Calculated properties

Crystal, Symmetry, Case, Theory, Remark, Result
YNi2, Fd-3m, -, PBEsol+DMFT, -, maximum PM-phase persistent d-shell moment 0.049 μ_B; maximum short-time (τ = 0) d-shell moment 1.021 μ_B; quasi-particle mass in units of the bare band mass 1.235
Co7Cu, Fm-3m, -, PBEsol+DMFT, -, maximum PM-phase persistent d-shell moment 0.901 μ_B; maximum short-time (τ = 0) d-shell moment 1.641 μ_B; quasi-particle mass in units of the bare band mass 2.609
Pt3Co4Ni, Pm, -, PBEsol+DMFT, -, maximum PM-phase persistent d-shell moment 1.345 μ_B; maximum short-time (τ = 0) d-shell moment 1.805 μ_B; quasi-particle mass in units of the bare band mass 2.658
ordered W0.5Mo0.5Te2, Amm2, -, PBEsol+DMFT, -, maximum PM-phase persistent d-shell moment 0.000 μ_B; maximum short-time (τ = 0) d-shell moment 1.780 μ_B
ZrCr2Se8, P-3m1, -, PBEsol+DMFT, -, maximum PM-phase persistent d-shell moment 0.164 μ_B; maximum short-time (τ = 0) d-shell moment 1.945 μ_B; quasi-particle mass in units of the bare band mass 1.129
CoLa2C2, I4/mmm, -, PBEsol+DMFT, -, maximum PM-phase persistent d-shell moment 0.967 μ_B; maximum short-time (τ = 0) d-shell moment 1.637 μ_B; quasi-particle mass in units of the bare band mass 2.337
LaMnIn5, P4/mmm, +0.5% equibiaxial strain in (100), PBEsol+DMFT, -, maximum PM-phase persistent d-shell moment 2.939 μ_B; maximum short-time (τ = 0) d-shell moment 3.212 μ_B
Ag3CuBr8, R-3m, under an applied pressure of 1 GPa, PBEsol+DMFT, -, maximum PM-phase persistent d-shell moment 0.002 μ_B; maximum short-time (τ = 0) d-shell moment 0.215 μ_B; quasi-particle mass in units of the bare band mass 1.000
TiTa2SiC4, R3m, -, PBEsol+DMFT, -, maximum PM-phase persistent d-shell moment 0.063 μ_B; maximum short-time (τ = 0) d-shell moment 1.486 μ_B; quasi-particle mass in units of the bare band mass 1.025
YMnCuP2, I-4m2, -, PBEsol+DMFT, not the ground state, maximum PM-phase persistent d-shell moment 1.786 μ_B; maximum short-time (τ = 0) d-shell moment 2.434 μ_B
Ti2NbWC3, Cm, -, PBEsol+DMFT, -, maximum PM-phase persistent d-shell moment 0.051 μ_B; maximum short-time (τ = 0) d-shell moment 1.677 μ_B; quasi-particle mass in units of the bare band mass 1.055
FeCo2Pb, Fm-3m, -, PBEsol+DMFT, -, maximum PM-phase persistent d-shell moment 2.680 μ_B; maximum short-time (τ = 0) d-shell moment 2.832 μ_B
ordered TiIn0.5Al0.5, P4/mmm, -, PBEsol+DMFT, -, maximum PM-phase persistent d-shell moment 0.308 μ_B; maximum short-time (τ = 0) d-shell moment 1.667 μ_B; quasi-particle mass in units of the bare band mass 1.331
Mn2FeNi2CoAl2, P-4m2, on the lattice of Mn2FeIr2CoAl2, PBEsol+DMFT, -, maximum PM-phase persistent d-shell moment 3.381 μ_B; maximum short-time (τ = 0) d-shell moment 3.576 μ_B
MnCo2PdNi4, Pmmm, -, PBEsol+DMFT, -, maximum PM-phase persistent d-shell moment 3.212 μ_B; maximum short-time (τ = 0) d-shell moment 3.463 μ_B
Ti2Co3Sn2, R3m, -, PBEsol+DMFT, -, maximum PM-phase persistent d-shell moment 0.640 μ_B; maximum short-time (τ = 0) d-shell moment 1.625 μ_B; quasi-particle mass in units of the bare band mass 1.726
WIrCoCu, F-43m, under an applied pressure of 2 GPa, PBEsol+DMFT, -, maximum PM-phase persistent d-shell moment 0.652 μ_B; maximum short-time (τ = 0) d-shell moment 1.537 μ_B; quasi-particle mass in units of the bare band mass 1.756
FeNi3S4, P-43m, "+3% biaxial strain in the (001) plane, other dimensions held", PBEsol+DMFT, -, maximum PM-phase persistent d-shell moment 0.721 μ_B; maximum short-time (τ = 0) d-shell moment 1.924 μ_B; quasi-particle mass in units of the bare band mass 1.653
RuCo5, P-62m, -, PBEsol+DMFT, -, maximum PM-phase persistent d-shell moment 0.635 μ_B; maximum short-time (τ = 0) d-shell moment 1.607 μ_B; quasi-particle mass in units of the bare band mass 1.948
MoMn3Te4, P-43m, -, PBEsol+DMFT, -, maximum PM-phase persistent d-shell moment 3.512 μ_B; maximum short-time (τ = 0) d-shell moment 3.659 μ_B
Ru2Ir9Co, P4/mmm, under an applied pressure of 3 GPa, PBEsol+DMFT, -, maximum PM-phase persistent d-shell moment 0.387 μ_B; maximum short-time (τ = 0) d-shell moment 1.567 μ_B; quasi-particle mass in units of the bare band mass 1.139
CoN, F-43m, +1% equibiaxial strain in (110), PBEsol+DMFT, -, maximum PM-phase persistent d-shell moment 0.295 μ_B; maximum short-time (τ = 0) d-shell moment 1.651 μ_B; quasi-particle mass in units of the bare band mass 1.470
Ti3FeS6, R-3, -, PBEsol+DMFT, -, maximum PM-phase persistent d-shell moment 0.445 μ_B; maximum short-time (τ = 0) d-shell moment 1.630 μ_B; quasi-particle mass in units of the bare band mass 1.322
MnNi2As, P4/mmm, -2.4% equibiaxial strain in (001), PBEsol+DMFT, -, maximum PM-phase persistent d-shell moment 2.647 μ_B; maximum short-time (τ = 0) d-shell moment 3.026 μ_B
Mn3Pt, P-4m2, uniaxial strain ∥ [100]: -0.8%, PBEsol+DMFT, -, maximum PM-phase persistent d-shell moment 2.922 μ_B; maximum short-time (τ = 0) d-shell moment 3.268 μ_B
MoF3, Pm-3m, -, PBEsol+DMFT, -, maximum PM-phase persistent d-shell moment 2.864 μ_B; maximum short-time (τ = 0) d-shell moment 2.957 μ_B
L10 TiIr, -, uniaxial strain ∥ [110]: -0.8%, PBEsol+DMFT, -, maximum PM-phase persistent d-shell moment 0.151 μ_B; maximum short-time (τ = 0) d-shell moment 1.573 μ_B; quasi-particle mass in units of the bare band mass 1.126
MnPt2, Pnma, -, PBEsol+DMFT, -, maximum PM-phase persistent d-shell moment 3.811 μ_B; maximum short-time (τ = 0) d-shell moment 3.935 μ_B
Hf2PdSi2, P4/mbm, -, PBEsol+DMFT, -, maximum PM-phase persistent d-shell moment 0.012 μ_B; maximum short-time (τ = 0) d-shell moment 0.807 μ_B; quasi-particle mass in units of the bare band mass 1.007
Cu8Co, I4/mmm, -, PBEsol+DMFT, -, maximum PM-phase persistent d-shell moment 1.262 μ_B; maximum short-time (τ = 0) d-shell moment 1.685 μ_B; quasi-particle mass in units of the bare band mass 3.501
RuPt5, C2/m, under an applied pressure of 16 GPa, PBEsol+DMFT, -, maximum PM-phase persistent d-shell moment 0.282 μ_B; maximum short-time (τ = 0) d-shell moment 1.613 μ_B; quasi-particle mass in units of the bare band mass 1.072
CrAu2, I4/mmm, -, PBEsol+DMFT, -, maximum PM-phase persistent d-shell moment 4.259 μ_B; maximum short-time (τ = 0) d-shell moment 4.356 μ_B